Calculated properties

## MgZnS₂ (Pna2₁)
r2SCAN+rVV10 results
magnetic moment: 0.00 μB/atom

## NaTiF₄ (Pbcn)
r2SCAN+U results
maximum on-site magnetic moment: 0.69 Bohr magnetons
Js: 0.00 T
E(lowest non-FM order) − E(FM): -6 meV per magnetic atom

## MgCdZn₂Te₄ (I4̄2m)
r2SCAN's bands fitted to HSE06's (with spin-orbit coupling) results
input bandgap (HSE06+SOC): 1.90 eV

## Cu₂MoO₅ (C2/m)
r2SCAN+U results
remark: without scattering by spins
lattice thermal conductivity along the a axis at room temperature from the Boltzmann transport equation with r2SCAN+U: 2.24 W/(m·K)
lattice thermal conductivity along the b axis at room temperature (BTE, r2SCAN+U): 1.44 W/(m·K)
phonon thermal conductivity in the c direction at room temperature from the BTE with r2SCAN+U force constants: 1.31 W/(m·K)
phonon thermal conductivity κph in the direction where it is highest, from the Boltzmann equation with r2SCAN+U at room temperature: 3.35 W/(m·K)
directionally averaged isotopically pure lattice thermal conductivity κ_lat at room temperature from the Boltzmann transport equation with r²SCAN+U: 2.00 W/(m·K)

## Y₃C₅ (110) surface (P4/mmm)
DFT-r2SCAN results
work function Φ: 2.26 eV

## eulytine (bismuth orthosilicate)
r2SCAN+rVV10 results
shear elastic modulus: 58 GPa
elastic modulus (E): 137 GPa

## CuAlSiSe₄ (I4̄)
DFT-r2SCAN results
shear elastic modulus: 27 GPa
elastic modulus (E): 67 GPa

## CuPt-ordered GaAlAs2 (R3m)
evGW0 results
computed band-gap energy: 2.07 eV

## La₂IrO₆ (P2₁2₁2₁)
DFT-r2SCAN results
cell volume per atom: 14.7 Å³ per atom

## Mg₃HgO₄ (110) surface (Pmn2₁)
DFT-r2SCAN results
surface formation energy: 1.18 J/m²

## strontium cyanate (Cc)
DFT-r2SCAN results
formation energy per atom: -1.37 eV atom⁻¹

## LiVAs (P4/nmm)
DFT-PBEsol results
D_calc: 4.88 g cm⁻³
formation energy with respect to competing phases: 49 meV per atom
density of states at the Fermi level: 0.53 per eV per atom